{"compound": "FeNiGe", "space_group": "Cmcm", "system": "double counting: fixed, bands: r2scan, kelvin: 600", "method": "r2SCAN+DMFT at 600 K with a fixed double counting", "spectral weight on magnetic ions normalised to the total at the poorer edge of the DMFT energy gap, assigned 0 if there is no gap or a broad band sets it [%]": 0.00}
{"compound": "Ba2AgAu6", "space_group": "C2", "method": "PET-MAD, harmonic, on a structure that the potential relaxed and DFT didn't", "lowest Γ-point optical phonon frequency from a machine-learned potential (negative if imaginary) [1/cm]": 21, "highest zone-centre mode wavenumber from an ML force field neglecting LO/TO splitting [1/cm]": 165, "lowest phonon frequency at cell-doubling wavevectors from a machine-learning potential (negative if imaginary) [1/cm]": 13, "wavenumber of the largest imaginary mode from a machine-learned force field (written as negative, 0 if absent) [1/cm]": 0, "highest phonon frequency from a machine-learned interatomic potential [1/cm]": 165, "mean phonon frequency ⟨ω⟩ (MLIP) [1/cm]": 76}
{"compound": "MgV3O9", "space_group": "C2/c", "method": "r²SCAN", "K0 [GPa]": 28}
{"compound": "KSrNbVO6", "space_group": "Fddd", "method": "r²SCAN", "calculated density [g/cc]": 5.04, "decomposition energy (negative if stable) [meV/atom]": 49, "cohesion energy [eV/atom]": 5.95}
{"compound": "TiFe2", "space_group": "P63/mmc", "method": "PBEsol+DMFT at 600 K with a fixed double counting", "spectral weight on magnetic ions normalised to the total at the poorer edge of the DMFT energy gap, assigned 0 if there is no gap or a broad band sets it [%]": 0.00}
{"compound": "Ni4SbAs3", "space_group": "Pmmn", "method": "PBEsol", "shear modulus [GPa]": 52, "E [GPa]": 139}
{"compound": "NiPd5Hg4", "space_group": "P4/mmm", "method": "r2SCAN+DMFT at 600 K with a fixed double counting, paramagnetic", "DMFT-calculated electronic gap of the paramagnet [eV]": 0.0, "largest unscreened (instantaneous) local moment along one axis within DMFT [μB]": 1.05, "largest long-time local moment (z component, paramagnetic DMFT) [μB]": 0.72}
{"compound": "ReMnGe2", "space_group": "Pmn2_1", "method": "r²SCAN", "calculated density [g/cc]": 10.37, "decomposition energy (negative if stable) [meV/atom]": 59, "cohesion energy [eV/atom]": 4.65, "density of states at the Fermi level [per eV per atom]": 0.14}
{"compound": "Na5Hf3Ti4Te14(0001)", "space_group": "R-3m", "method": "r²SCAN", "surface energy γ [J/m^2]": 0.06}
{"compound": "MgCr3S4", "space_group": "C2/c", "method": "r²SCAN", "largest altermagnetic band splitting [eV]": 0.21, "average altermagnetic (AM) splitting of opposite-spin bands [eV]": 0.046, "stabilization energy of the best altermagnetic state over the best non-altermagnetic state [meV per magnetic atom]": 9.8}
{"compound": "WFe6Si", "space_group": "P4/mmm", "method": "r²SCAN", "K0 [GPa]": 180}
{"compound": "WNi3P5", "space_group": "Pm", "method": "r2SCAN+rVV10", "formation energy from the elements [eV/atom]": -0.46}